Calculations on the ligand transfer O* + TaF5 → O-TaF4* + F*, which hands F to a top Si atom (originally bonded to 4 O) on a-SiO2 with 1.4 free OH/nm² (1.45 nm^2 surface supercell) with RPBE//r²SCAN+rVV10 (remark: not checked against measurements; a higher saddle may lie on the way; a lower path may exist; one patch of a glass that a learned potential made; the barrier may be largely the molecule's release from another site; the site is in a strained three-membered ring; the surface is metastable, as it has a lower form) yield an activation energy from the adsorbed state of 1.28 eV, a transition-state energy relative to the separated reactants of 1.09 eV and a maximum energy climb along the reaction path, from any state to a later one of 1.28 eV. With r²SCAN+rVV10, we obtain for the etch step (*Si)3Si(CH3) + HCl(g) → (*Si)2SiCl(CH3) + *SiH (HCl breaking the Si-Si back bond) on Si(111), with one H on each top Si atom (1.15 nm² cell) (remark: this method missed its lab check on barriers; a lower path may exist) an activation energy from the adsorbed state of 1.81 eV, a transition-state energy relative to the separated reactants of 1.66 eV, a ΔE‡_rev of 1.43 eV and a ΔE‡_overall (maximum of Ej − Ei with state j after state i) of 1.81 eV. With rev-vdW-DF2//r²SCAN+rVV10, we obtain for the ligand transfer F* + NbCl5 → Cl* + NbFCl4, which hands Cl to a top Al atom (originally bonded to 2 O and 2 F) on a-Al2O3 with 7.2 F/nm² (1.11 nm^2 surface supercell) (remark: r2SCAN+rVV10 missed its lab check on barriers; a higher saddle may lie on the way; one patch of a glass that a learned potential made; the surface is metastable, as it has a lower form) an activation energy from the adsorbed state of 0.62 eV, a transition-state energy relative to the separated reactants of -0.53 eV, a barrier for the reverse step, starting from the adsorbed products of 0.15 eV and a largest cumulative energy rise from any state to a later one on the reaction and desorption pathway of 1.18 eV. With rev-vdW-DF2//r²SCAN+rVV10, we obtain for the reaction NH3(g) → NH2* + H* (dissociative adsorption; NH2 goes to the Ge adatom and H to the Ge rest atom) at an adatom and the nearest rest atom (bare Ge and bare Ge) on clean Ge(111)-(2×2) adatom reconstruction (periodic surface cell, 1.66 nm²) (remark: r2SCAN+rVV10 missed its lab check on barriers) an activation energy from the adsorbed state of 0.88 eV, a transition-state energy relative to the separated reactants of 0.50 eV and a backward reaction barrier of 0.68 eV. Calculations on the reaction I* + H* → HI(g) (recombinative desorption) at facing atoms of two dimer rows (Ge-I and Ge-H) on Si(001) 2×1 surface without co-adsorbates (periodic surface cell, 2.36 nm²) with r²SCAN+rVV10 (remark: this method missed its lab check on barriers; a state with two lone dangling bonds may have a lower, spin-polarized form; no saddle was found) yield a forward reaction barrier, Ea,fwd of 2.14 eV. Calculations on the reaction N-Si(NCO)3* + NH3 → N-Si(NCO)2(NH2)* + HNCO (co-reactant's ligand exchange; following N-H* + Si(NCO)4 → N-Si(NCO)3* + HNCO; the grafted Si is bonded to one NH of the surface) on β-Si3N4(0001) functionalized with 6.0 NH2 and 6.0 NH per square nanometer (slab area 1.50 nm² per cell) with RPBE//r²SCAN+rVV10 (remark: r2SCAN+rVV10 missed its lab check on barriers; a higher saddle may lie on the way) yield an activation energy from the adsorbed state of 0.61 eV and a transition-state energy relative to the separated reactants of 0.83 eV. Calculations on the reaction SiH3* → SiH2* + H* (decomposition of an adsorbed fragment; the group's H moves to a surface Ga atom that is two bonds from its site, and its Si atom bonds to a surface As atom that is three or more bonds from its site) at two bonded surface atoms (Ga-SiH3 and As-H) on otherwise clean GaAs(110) (1.35 nm² cell) with ωB97M-V//r²SCAN+rVV10 (remark: r2SCAN+rVV10 missed its lab check on barriers) yield a forward reaction barrier, Ea,fwd of 1.33 eV and a backward reaction barrier of 1.05 eV.